Simulation summary

| Formula | System | Theory | Remark | Quadrupole coupling C_Q of ⁷¹Ga [MHz] |
|---|---|---|---|---|
| amorphous form of InGaZnO4 | Ga atom (bonded to 5 O; 3.83 Å from the defect) at an O vacancy (charge +2; the missing O was bonded to 1 In, 1 Ga and 1 Zn; nearest metals In at 2.1 Å, Ga at 2.3 Å, Zn at 2.4 Å, In at 3.0 Å and In at 3.4 Å) | HSE06 on r2SCAN geometries | such values missed their lab check; a learned potential made the glass; the sign means little, as η is near 1 | -25.1 |